Calculations on monoclinic Ni5PtPdCo2 [Cm, no. 8] with DFT-PBEsol yield a mixing enthalpy with respect to C2/m Co2Pt2Ni5 and C2/m Co2Pd2Ni5 of -1.682 meV atom⁻¹, a Voigt-Reuss-Hill Poisson ratio ν_VRH of 0.305, an aggregate compressional wave velocity VP of 5.671 km s⁻¹, a S-wave velocity of the polycrystalline material of 3.002 km s⁻¹ and a Debye temperature from elastic constants of 442.6 K.